First-principles data

1. Ba-Cu-Al compound BaCu2Al (#194): DFT-PBEsol cell volume per atom 22.2 A^3/atom
2. SiO2 (#1): DD-r2SCANH calculated max. energy gap near EF 11.07 eV, calculated energy separation between the highest filled and lowest empty states 11.07 eV; vs experiment: SiO2 (phase not stated): band gap = 9.0 eV (indirect)